Computed values

Pb3HfZr2S9 (Cmmm)
functional: r2SCAN meta-GGA
formation energy: -1.16 eV per atom

trigonal S (sulphur) (P3121)
functional: PBE+D3(BJ)
bulk modulus: 16 GPa
measured: S (orthorhombic, Fddd): bulk modulus 7.7 GPa

hexagonal TaNb2CN2 (P-6m2)
functional: MACE-MPA-0 (machine-learned potential)
volume: 11.1 Å³ per atom

tetragonal Mn2AuZn (P4/mmm), under +3.38% shear between [001] and [110]
functional: DFT (PBEsol)
net magnetic moment: 0.00 μB per atom

orthorhombic Mn2CoNi (Pmmm), +2% (001) biaxial strain, out-of-plane dimension fixed
functional: AM05
net magnetic moment: 0.00 μB per atom

B2 RuAl (Pm-3m), +2.4% uniaxial strain along [001], other dimensions held
functional: r2SCAN meta-GGA
density of states within about 0.2 eV of the Fermi level: 0.794 states/eV per atom
mean Fermi velocity: 5.536 10⁵ m/s

α-LiFeO2-type lithium indium oxide, under uniaxial strain of +2% in the [001] direction, other dimensions fixed
functional: DFT-LDA
energy relative to the unstrained cell: 0.875 meV/atom
uniaxial stress, positive in tension: 1.767 GPa

orthorhombic TaMo2CN2 (Amm2)
functional: r2SCAN meta-GGA
density of states within about 0.2 eV of the Fermi level: 0.357 states/eV per atom

Mn6O (P-31m)
functional: CHGNet 0.3.0 (machine-learned potential)
remark: doubtful: it relaxed to a cell whose proportions differ from the given one's by over 8%; without LO-TO splitting
highest zone-center phonon frequency: 462 cm⁻¹

trigonal Al6SbAs5 (P3m1)
functional: PET-OMat-S (machine-learned potential)
volume: 24.6 Å³ per atom

hexagonal WCo (P-6m2), in the unit cell of WRu
functional: DFT (PBEsol)
density of states within about 0.2 eV of the Fermi level: 1.033 states/eV per atom
mean Fermi velocity: 3.472 10⁵ m/s
spin polarisation near the Fermi level: -14.81 %
shear modulus (Hill average): 28.92 GPa
Young's modulus (Hill average): 82.06 GPa
elastic constant C11: 243.6 GPa

tetragonal Ti2Mo2CN (I-4m2)
functional: DFT (PBE)
density of states within about 0.2 eV of the Fermi level: 0.837 states/eV per atom

Cu2InAlO4 (P-3m1)
functional: DFT (PBE)
shear modulus (Hill average): 46.38 GPa
Young's modulus (Hill average): 125.1 GPa
elastic constant C11: 183.9 GPa
elastic constant C12: 80.91 GPa
elastic constant C13: 96.75 GPa

hexagonal ordered Ni2Ge0.5Sn0.5 (P-6m2), under 5 GPa
functional: AM05
density of states within about 0.2 eV of the Fermi level: 0.609 states/eV per atom

NaBaZrTaO6 (F-43m)
functional: optB88-vdW
volume: 13.9 Å³ per atom

tetragonal Pb3Mg3S2Se4 (P4mm)
functional: DFT (PBE)
remark: doubtful
mean electron effective mass: 0.26 electron masses

FeTi2P2Cl2 (Cm)
functional: DFT (PBEsol)
remark: doubtful: the average over energy may be far from the value at the Fermi level itself, and can even change the other way
density of states within about 0.2 eV of the Fermi level: 0.699 states/eV per atom

monoclinic ordered NbVW0.5Mo0.5 (C2/m)
functional: DFT (PBE)
remark: without LO-TO splitting
highest zone-center phonon frequency: 387 cm⁻¹

orthorhombic YGaN2 (Pmc21)
functional: DFT (PBEsol)
density: 5.456 g/cm³
mean distance to the nearest neighbour: 2.018 Å
lattice constant a: 3.501 Å
lattice constant b: 6.282 Å
lattice constant c: 5.166 Å
mean distance from the Y site to its 4 nearest neighbours: 2.251 Å

rhombohedral ordered K0.5Li0.5TaO3 (R3m)
functional: DFT (PBE)
computed smallest direct gap: 2.679 eV

RbMn4VO7 (Cmc21)
functional: r2SCAN meta-GGA
net magnetic moment: 0.00 μB per atom

trigonal Al3P2As (P3m1), under +1.12% shear between [11-20] and [1-100]
functional: DFT (PBEsol)
remark: doubtful
mean electron effective mass: 0.32 electron masses

monoclinic ordered CdS0.5Se0.5 (Cm), under +4.5% shear between [100] and [010]
functional: GLLB-SC
hole mass (harmonic mean over directions): 0.373 m_e

rhombohedral MgMnTe2 (R3m)
functional: DFT (PBE)
remark: not the ground state
density: 4.177 g/cm³
mean distance to the nearest neighbour: 2.761 Å
lattice constant a: 4.560 Å
lattice constant c: 22.15 Å
mean distance from the Mg site to its 4 nearest neighbours: 2.810 Å